Within r2SCAN+rVV10//rev-vdW-DF2, CH3C(CH)CHC(CH2)CH2* on Ru(10-15) (remark: the same calculation in rev-vdW-DF2 missed its lab check) is found to have a formation energy ΔEf with respect to gaseous CH4 and H2 of 5.03 eV.

Within B3LYP-D4/C-PCM with no outer waters, [MoO3(OH)]- (solvent: water) (tetrahedral, spin multiplicity 1) is found to have an O–H bond length for the most positively charged H of 0.972 angstrom, a zero-point energy of 55.8 kJ mol⁻¹ and a molybdenum coordination number (CN) of 4.

the reaction SiI2CH2CHCH2* → CH2CHCH2* + SiI2* on Si-terminated IrSi(011) (axes b < a < c) was studied in optB88-vdW//rev-vdW-DF2 (remark: the same calculation in rev-vdW-DF2 missed its lab check), where its activation barrier relative to the adsorbed reactant equals 1.35 eV.

A surface Si atom (bonded to H and 3 O; 1.4 Å below the adsorbate-free surface's top heavy atom) beside reacted SiH3(NiPr2) (split into C6H16NSi (on O) and H (on Si)) on dehydrated amorphous SiO2 with strained, exposed Si sites and 1.4 free OH/nm² (surface coverage 0.69 nm⁻²) was studied in r2SCAN+rVV10 (remark: one small patch, and a learned potential made the glass; the surface is metastable, as it has a lower form; other products may be lower), where its length of the Si–H bond equals 1.47 angstrom, its min. Si-O bond distance equals 1.62 angstrom and its Si-O bond length (max) equals 1.64 angstrom.